TiPtS3Se (space group P3m1) by r²SCAN+D3(BJ) => energy of formation -1.01 eV/atom
InGaS2 (space group P3m1) by r²SCAN+D3(BJ) => energy of formation -0.76 eV/atom
Li3H2F (space group P-3m1) by GGA-PBEsol => energy of formation -1.28 eV/atom
LaAlF6 (space group R-3) by r²SCAN => energy of formation -4.10 eV/atom
NaMoIn2F6 (space group Fm-3m) by r²SCAN+rVV10 => energy of formation -2.37 eV/atom
LaCO3F (space group P-62m) by GGA-PBEsol => energy of formation -2.78 eV/atom
NaMgP (space group P4/nmm) by optB88-vdW => energy of formation -0.73 eV/atom
Zr3MoPt2Si3 (space group Amm2) by r²SCAN+D3(BJ) => energy of formation -1.09 eV/atom
PdV2O6 (space group C2/m) by optB86b-vdW (remark: doubtful: it includes the strain energy of another functional's geometry) => energy of formation -2.03 eV/atom
Sc2InN3 (space group P-3m1) by r²SCAN+rVV10 (remark: doubtful: it includes the strain energy of another functional's geometry) => energy of formation -1.52 eV/atom
Ta4NbMoC3 (space group P3m1) by r²SCAN => energy of formation -0.61 eV/atom
CoNi2Ga3 (space group P4/mmm) by GGA-PBEsol => energy of formation -0.38 eV/atom
Ti2GaN (space group R3m) by RPA@r²SCAN => energy of formation -1.19 eV/atom
VRh3Ga2 (space group P4/mmm) by r²SCAN => energy of formation -0.62 eV/atom
SrCaTi2O6 (space group R3) by LDA (remark: doubtful: it includes the strain energy of another functional's geometry) => energy of formation -3.49 eV/atom
Zr3PdAl3Ge2 (space group P-62m) by PET-OMat-S (machine-learned potential) => energy of formation -0.69 eV/atom
In4SnO8 (space group C2/m) by MS0 (remark: doubtful: it includes the strain energy of another functional's geometry) => energy of formation -1.67 eV/atom
CsAlTe2 (space group C2) by PET-OMAD-S (machine-learned potential) (remark: doubtful) => energy of formation -0.78 eV/atom
CsKSe (space group P4_2/mmc) by r²SCAN+rVV10 (remark: doubtful: it includes the strain energy of another functional's geometry) => energy of formation -1.24 eV/atom
CaGaGeH (space group P3m1) by RPA@r²SCAN => energy of formation -0.46 eV/atom
ReMoSSe3 (space group P3m1) by r²SCAN-L (remark: doubtful: it includes the strain energy of another functional's geometry) => energy of formation -0.47 eV/atom
Ir2ZnAl (space group P4/mmm) by r²SCAN => energy of formation -0.68 eV/atom
MgCdSTe (space group P3m1) by PET-OMAD-S (machine-learned potential) => energy of formation -0.73 eV/atom
V3S3SeTe2 (space group Cm) by GGA-PBEsol (remark: doubtful: it includes the strain energy of another functional's geometry) => energy of formation -0.74 eV/atom
Ga5AlAs6 (space group C222) by LDA (remark: doubtful: it includes the strain energy of another functional's geometry) => energy of formation -0.36 eV/atom
Au2AgCuIn2 (space group P-4m2) by PBEsol+SOC (remark: doubtful: it includes the strain energy of another functional's geometry) => energy of formation -0.02 eV/atom
Cu2GaAlS4 (space group I-4) by WC => energy of formation -0.75 eV/atom
Hf4AlB2Te (space group P-6m2) by TM => energy of formation -0.59 eV/atom
CsAgS (space group P6_3/mmc) by GGA-PBEsol => energy of formation -0.67 eV/atom
PtPdTe4 (space group P2_1/c) by r²SCAN (remark: doubtful: it includes the strain energy of another functional's geometry) => energy of formation -0.29 eV/atom
Hf4CO3 (space group P4/mmm) by HSE (remark: doubtful: it includes the strain energy of another functional's geometry) => energy of formation -1.82 eV/atom
K2CdZnP2 (space group P-6m2) by LDA => energy of formation -0.39 eV/atom